First-principles data

HSE06 gives Sr2CrNbO6 (C2/m) (+2% uniaxial strain along [010]) (remark: not the ground state) a longest distance from Sr to its first shell of neighbours of 2.945 Å and a mean transverse strain of -0.461 %. r2SCAN predicts that ordered Sr0.5Ca0.5O2 (C2, No. 5) (-3% biaxial strain in the (001) plane) has a longest distance from Sr to its first shell of neighbours of 2.575 Å and a strain normal to the (001) plane of 2.806 %. r2SCAN gives ordered Ba0.5Sr0.5O2 (Cmmm, No. 65) (+0.5% biaxial strain in the (100) plane) a longest distance from Sr to its first shell of neighbours of 2.726 Å and a strain normal to the (100) plane of -0.263 %.